* diamond cubic elemental silicon, Ir_{Si}, charge 0, spin 1/2, about C3v symmetry, nucleus: Si with 4 Si at 2.35 to 2.36 Å, 6.01 Å from the atom with the most spin, mean of 3 alike: r2SCAN on HSE06 geometries spin-up minus spin-down electron count in the atom's Voronoi cell 0.019 electrons
* zinc-blende carborundum, V_{C}, 3C polytype, charge +1, spin 1/2, about Cs symmetry, nucleus: Si with 3 C at 1.86 to 1.90 Å, with the most spin: HSE06 spin-up minus spin-down electron count in the atom's Voronoi cell 0.164 electrons, l = 0 projected spin population in the atom's PAW sphere 0.015 electrons, spin-up minus spin-down p occupation in the atom's PAW sphere 0.052 electrons, d contribution to the site's PAW-sphere spin magnetisation 0.007 electrons
* beta-trisilicon tetranitride [P6_3/m], (C_{Si} + C_{N}) complex, charge 0, spin 1/2, on the N site with 3 Si at a mean 1.73 Å, about Cs symmetry, nucleus: Si with 3 N at 1.72 to 1.75 Å and 1 C at 1.86 Å, 1.86 Å from the atom with the most spin: PBEsol on HSE06 geometries spin-up minus spin-down electron count in the atom's Voronoi cell 0.021 electrons
* α-quartz silicon dioxide, (H_{i} + B_{Si}) complex, charge +1, spin 1/2, about C1 symmetry, nucleus: Si with 4 O at 1.59 to 1.71 Å, 1.71 Å from the atom with the most spin: DD-PBE0 on HSE06 geometries (remark: HSE06, which gave the structure, may spread the hole too far) spin-up minus spin-down electron count in the atom's Voronoi cell -0.006 electrons